Crystal	Symmetry	Case	Functional	Remark	Result
a-Al2O3-coated a-In3GaZn2O8	-	Al atom (bonded to 3 O at 1.81 to 1.84 Å and 1 Al at 2.77 Å; 1.5 Å from the defect's centre; 2.0 Å into the amorphous Al2O3 from the interface) at an O vacancy (charge 0; 2.1 Å into the amorphous Al2O3 from the interface) in a stack	PBEsol ΔSCF on HSE06 geometries	atoms' shifts narrowly missed their lab check; one small model of the interface; the frozen core made Al's shifts 12% off in test molecules	core-level Al 2p binding-energy shift (relative to the mean line inside the amorphous Al2O3 without the defect) -0.65 eV; initial-state part of the Al 2p shift (relative to the mean line inside the amorphous Al2O3 without the defect) 0.07 eV; final-state (screening) part of the Al 2p shift (relative to the mean line inside the amorphous Al2O3 without the defect) -0.72 eV
amorphous-Al2O3/β-Ga2O3(-201) stack	-	Al atom (bonded to 1 H at 1.69 Å and 3 O at 1.77 to 1.78 Å; bonded to the added H; 0.5 Å into the amorphous Al2O3 from the interface) at an O vacancy with added 2 H (charge +2; 0.6 Å into the amorphous Al2O3 from the interface) in a stack	r2SCAN ΔSCF on HSE06 geometries	atoms' shifts narrowly missed their lab check; one small model of the interface; the glass has partly ordered; atoms move off their sites; the frozen core made Al's shifts 12% off in test molecules	core-level Al 2p binding-energy shift (relative to the same atom without the defect) 0.38 eV
beta-gallium(III) oxide	C2/m, No. 12	aluminum–magnesium complex (Al_{Ga}–Mg_{Ga}), charge -1, on the Ga site with 6 O at 1.94 to 2.08 Å, atom: Al with 6 O at 1.83 to 2.04 Å, part of the defect	PBEsol ΔSCF on r2SCAN geometries	such values missed their lab check, which had only other elements	core-level Al 2p binding-energy shift (relative to Al on Ga's site at charge 0) -0.50 eV
Al2O3 on 4H-SiC(0001)	-	Al atom (bonded to 5 O at 1.86 to 2.02 Å; 2.9 Å from the defect's centre; 4.3 Å into the amorphous Al2O3 from the interface at the C face (000-1) of 4H-SiC) at an O vacancy (charge +2; 5.3 Å into the amorphous Al2O3 from the interface at the C face (000-1) of 4H-SiC) in a stack	HSE06 ΔSCF	atoms' shifts narrowly missed their lab check; one small model of the interface; includes a wider rearrangement of the stack; the frozen core made Al's shifts 12% off in test molecules	core-level Al 2p binding-energy shift (relative to the mean line inside the amorphous Al2O3 without the defect) 2.01 eV
AlN (aluminum nitride)	-	lithium–oxygen complex (Li_{Al}–O_{N}), charge -1, atom: Al with 1 O at 1.85 Å and 3 N at 1.87 to 1.88 Å, 1.8 Å from the defect	PBEsol ΔSCF on r2SCAN geometries	such values missed their lab check, which had only other elements	core-level Al 2p binding-energy shift (relative to the perfect crystal) 0.14 eV
HfZrO4 (HZO)	Pc, No. 7	aluminum–yttrium complex (Al_{Hf}–Y_{Zr}), polar orthorhombic phase, Hf and Zr in alternate (001) planes, charge -2, atom: Al with 6 O at 1.86 to 2.11 Å, part of the defect	r2SCAN ΔSCF	such values missed their lab check, which had only other elements	core-level Al 2p binding-energy shift (relative to Al on Hf's site at charge -1) -0.19 eV; initial-state part of the Al 2p shift (relative to Al on Hf's site at charge -1) -0.20 eV; final-state (screening) part of the Al 2p shift (relative to Al on Hf's site at charge -1) 0.01 eV
amorphous Al2O3 on amorphous InGa3Zn2O8	-	Al atom (bonded to 4 O at 1.74 to 1.83 Å; 2.7 Å from the defect's centre; 2.7 Å into the amorphous Al2O3 from the interface) at an O vacancy with added 2 H (charge +4; 0.4 Å into the amorphous Al2O3 from the interface) in a stack	PBEsol ΔSCF on HSE06 geometries	atoms' shifts narrowly missed their lab check; one small model of the interface; includes a wider rearrangement of the stack; an unsure alignment; the passivant doesn't stay bonded at the defect; the frozen core made Al's shifts 12% off in test molecules	core-level Al 2p binding-energy shift (relative to the same atom without the defect) 1.50 eV; initial-state part of the Al 2p shift (relative to the same atom without the defect) 1.48 eV; final-state (screening) part of the Al 2p shift (relative to the same atom without the defect) 0.02 eV
Si3N4 on polar Al0.25Ga0.75N surfaces	-	Al atom (bonded to 1 H at 1.76 Å and 4 N at 1.94 to 1.99 Å; bonded to the added H; 4.0 Å into the Al0.25Ga0.75N from the interface at the N face (000-1) of Al0.25Ga0.75N) at interstitial H (charge -1; 4.6 Å into the Al0.25Ga0.75N from the interface at the N face (000-1) of Al0.25Ga0.75N) in a stack	HSE06 ΔSCF	atoms' shifts narrowly missed their lab check; one small model of the interface; the frozen core made Al's shifts 12% off in test molecules	core-level Al 2p binding-energy shift (relative to the same atom without the defect) -0.66 eV
amorphous Al2O3 on amorphous SiO2	-	Al atom (bonded to 1 H at 1.63 Å and 3 O at 1.71 to 1.74 Å; bonded to the added H; 2.3 Å into the amorphous Al2O3 from the interface) at an O vacancy with added 2 H (charge 0; 2.2 Å into the amorphous Al2O3 from the interface) in a stack	r2SCAN ΔSCF on HSE06 geometries	atoms' shifts narrowly missed their lab check; one small model of the interface; the frozen core made Al's shifts 12% off in test molecules	core-level Al 2p binding-energy shift (relative to the same atom without the defect) 0.12 eV
monoclinic zirconium dioxide	P21/c, No. 14	aluminum–calcium complex (Al_{Zr}–Ca_{Zr}), charge -3, atom: Al with 6 O at 1.83 to 2.12 Å, part of the defect	r2SCAN ΔSCF	such values missed their lab check, which had only other elements	core-level Al 2p binding-energy shift (relative to Al on Zr's site at charge -1) -0.59 eV; initial-state part of the Al 2p shift (relative to Al on Zr's site at charge -1) -0.61 eV; final-state (screening) part of the Al 2p shift (relative to Al on Zr's site at charge -1) 0.02 eV